Simulation summary

Calculations on In2Al2PSb3 (space group #160) with r2SCAN yield an average DOS within approximately ±0.4 eV of the Fermi level of 0.045 states/eV per atom. With PBE, we obtain for Mg2PdAg (space group #123) an average DOS within approximately ±0.4 eV of the Fermi level of 0.350 states/eV per atom. Calculations on the point defect Ga_Cu in CaCuH3 (space group #221) (on 1 of 8 sublattice sites) with PBE yield an average DOS within approximately ±0.4 eV of the Fermi level of 0.055 states/eV per atom. Calculations on the neutral point defect V_S (site 3 of 3) in TaMoS3Se (space group #156) (24 atoms per supercell) with r2SCAN+rVV10 yield an average DOS within approximately ±0.4 eV of the Fermi level of 0.217 states/eV per atom. With rSCAN, we obtain for HfReSi (space group P31m) an average DOS within approximately ±0.4 eV of the Fermi level of 0.251 states/eV per atom. Calculations on the point defect Fe_Pt (site 2 of 3) in Pt3PdSi4 (space group #6) (on 1 of 12 sublattice sites) with r2SCAN yield an average DOS within approximately ±0.4 eV of the Fermi level of 0.235 states/eV per atom. Calculations on Pb3CdSn2TeSe5 (space group Cmmm) with LDA yield an average DOS within approximately ±0.4 eV of the Fermi level of 0.084 states/eV per atom. Calculations on the neutral point defect V_S in tetrapalladium sulfide (space group #114) (40 atoms per supercell) with r2SCAN+rVV10 yield an average DOS within approximately ±0.4 eV of the Fermi level of 0.657 states/eV per atom. Calculations on TaNb3V2C6 (space group C2/m) with PBEsol yield an average DOS within approximately ±0.4 eV of the Fermi level of 0.419 states/eV per atom. With PBE, we obtain for the point defect Hf_Sc in MgZn2-type ScRu2 (doped with 8.33% hafnium) an average DOS within approximately ±0.4 eV of the Fermi level of 1.051 states/eV per atom. Calculations on the point defect Ta_Zr in ZrTi2 (space group #187) (on 1 of 12 sublattice sites) with rev-vdW-DF2 yield an average DOS within approximately ±0.4 eV of the Fermi level of 1.238 states/eV per atom. Calculations on the neutral point defect V_C in TiWCP (space group #187) (32 atoms per supercell) with PBE yield an average DOS within approximately ±0.4 eV of the Fermi level of 0.378 states/eV per atom.